DFT results

formula; case; method; remark; log10 of the fractional coverage of physisorbed or chemisorbed intact molecules in equilibrium with the gas at 250 °C, not counting reactions
a-SiO2 with a surface OH coverage of 4.1 per nm²; "Mo(CO)6 adsorbed on a full inhibitor layer of acetic acid (bound by AcOH + OH* → C2H3O2* + H2O; 3.4 per nm²), 10 Pa gas pressure, 1.45 nm² cell"; transition-state theory on rev-vdW-DF2//r2SCAN+rVV10; "not checked against measurements; one patch of a glass that a learned potential made; the slab has a lower form; with estimated vibrations"; -8.1